monoclinic Pb7S5Se2 [C2/m], Sn_Pb defect (site 4 of 4), 1 in 21 by r²SCAN -> substitution energy 0.60 eV
monoclinic Sc5YP6 [C2/m], (010) surface plane, 5.6 Å film by N12 -> density of states within about 0.2 eV of the Fermi level 0.500 states/eV per atom
Ga3PAsSb [Cm] by PET-MAD-S 1.6 (machine-learned potential) -> shear modulus (Hill average) 39.69 GPa, Young's modulus (Hill average) 98.17 GPa, Poisson's ratio (Hill average) 0.237, Vickers hardness (empirical estimate) 5.993 GPa
tetragonal AlHg2CuS4 [I-4], Bi_Hg defect (site 2 of 2), 1 in 10 by r²SCAN -> lattice constant a 5.737 Å, lattice constant c 10.76 Å, mean distance from the doped site to its 4 nearest neighbours 2.772 Å, change in volume per atom 1.458 %
trigonal InTi2Ba3O9 [P-3m1], B_i[0] defect, 30-atom cell, from the pure elements by r²SCAN (remark: doubtful) -> defect formation energy -3.13 eV
RuAl6 [Cmcm], Co substituting for Ru, 1 in 4 by optB88-vdW -> density of states within about 0.4 eV of the Fermi level 0.313 states/eV per atom
Ge2S3Se [Cm], P substituting for S (site 2 of 3), 8.33% P by HSE06+D3(BJ) -> theoretical widest gap near the Fermi level 1.796 eV, theoretical gap between filled and empty levels 1.796 eV, net spin moment of the cell 1 μB, largest spin moment on one atom 0.367 μB
orthorhombic ScY3O6 [Cmc21], V_Sc[0] defect, 40-atom cell by TM -> net spin moment of the cell 3.001 μB, largest spin moment on one atom 0.589 μB
cubic InAgIrMg [F-43m], V_Ir[0] defect, 32-atom cell, from the pure elements by PET-OMat-S (machine-learned potential) -> defect formation energy 0.46 eV
rhombohedral PdIr2Cr [R-3m], (11-20) surface plane, 13.4 Å film by SevenNet-l3i5 (machine-learned potential) -> surface energy 2.12 J/m²
AgGaOS [P21/c], (001) surface, 11.6 Å film by vdW-DF2 -> electron affinity 4.71 eV
trigonal IrNbRu3Cu3 [P3m1] by PET-OMat-S (machine-learned potential) -> transverse speed of sound in a polycrystal 2.631 km/s, elastic Debye temperature 365.1 K
tetragonal ordered InAs0.75Sb0.25 [I-42m] by r²SCAN -> theoretical gap between filled and empty levels 0.019 eV
orthorhombic Sn7MgO8 [Amm2], freestanding sheet, 1 layer by HSE06+D3(BJ) (remark: doubtful: it includes the strain energy of another functional's geometry) -> energy of formation -1.29 eV per atom
Hf6C3O2 [C2/m] by MACE-MPA-0 (machine-learned potential) -> elastic Debye temperature 404.7 K
hexagonal ZnCuY [P-62m], (10-10) surface plane, 6.1 Å film by vdW-DF2 -> work function 3.42 eV